r²SCAN run on ZrTiZnN(150) surface (Cmcm, No. 63) finished: electron work function = 3.6 eV
r²SCAN run on Sc2Au2Sn(210) surface (P4/mbm, No. 127) finished: electron work function = 4.3 eV
r²SCAN run on MnVTe3(2-1-12) surface (P-31c, No. 163) finished: electron work function = 5.1 eV
r²SCAN run on Ti5Si4 (P41212), (210) surface finished: electron work function = 4.1 eV
r²SCAN run on ScMn2B2(110) surface (I4/mmm, No. 139) finished: electron work function = 3.8 eV
r²SCAN run on Co3Al2Ge2(100) surface (Immm, No. 71) finished: electron work function = 4.8 eV
r²SCAN run on CoSn(110) surface (P213, No. 198) finished: electron work function = 4.5 eV
r²SCAN run on Ti5As3(10-12) surface (P63/mcm, No. 193) finished: electron work function = 4.0 eV
r²SCAN run on Fe5Co6Ge(011) surface (Immm, No. 71) finished: electron work function = 4.3 eV
r²SCAN run on Th2Mn2Co15(10-11) surface (R-3m, No. 166) finished: electron work function = 3.8 eV
r²SCAN run on V3C (Cmcm), (131) surface finished: electron work function = 3.8 eV
r²SCAN run on Fe2Co3(110) surface (I4/mmm, No. 139) finished: electron work function = 4.9 eV
r²SCAN run on MnFeGe (P-3m1), (11-20) surface finished: electron work function = 4.5 eV
GGA-PBEsol run on Zr3TiN4(01-15) surface (R-3m, No. 166) finished: electron work function = 2.8 eV
r²SCAN run on Fe2MnGa(010) surface (Immm, No. 71) finished: electron work function = 4.3 eV
r²SCAN run on MnCuGa(10-13) surface (P63/mmc, No. 194) finished: electron work function = 4.2 eV
r²SCAN run on Hf5Ge3(0001) surface (P63/mcm, No. 193) finished: electron work function = 3.5 eV
r²SCAN run on Ti6IrGa(312) surface (Pm-3, No. 200) finished: electron work function = 3.6 eV
r²SCAN run on MnGa2(101) surface (P4/mmm, No. 123) finished: electron work function = 4.3 eV
LDA run on A15 Mo3Ir(100) surface finished: electron work function = 4.8 eV
r²SCAN run on Co3Ni(30-31) surface (P63/mmc, No. 194) finished: electron work function = 4.8 eV
r²SCAN run on Mn2Co3Al(131) surface (Cmmm, No. 65) finished: electron work function = 4.6 eV
r²SCAN run on Fe2Ir3(107) surface (I4/mmm, No. 139) finished: electron work function = 5.1 eV
r²SCAN+rVV10 run on CaAuAs (P63/mmc), (10-11) surface finished: electron work function = 3.0 eV
r²SCAN run on Ca2GaGeN(11-1) surface (P21/m, No. 11) finished: electron work function = 3.3 eV
r²SCAN run on TaZn3(111) surface (Pm-3m, No. 221) finished: electron work function = 4.4 eV
r²SCAN+rVV10 run on CuAuSn(001) surface (I4/mmm, No. 139) finished: electron work function = 4.7 eV
r²SCAN run on V8Ga(02-21) surface (R-3, No. 148) finished: electron work function = 3.8 eV
r²SCAN run on CeRh2B2C(112) surface (I4/mmm, No. 139) finished: electron work function = 3.9 eV
r²SCAN run on NaPt3O6(021) surface (Cmmm, No. 65) finished: electron work function = 5.9 eV
r²SCAN run on TaFeP(013) surface (Pnma, No. 62), no spin finished: electron work function = 4.3 eV
r²SCAN run on TiPt2(110) surface (Immm, No. 71) finished: electron work function = 4.7 eV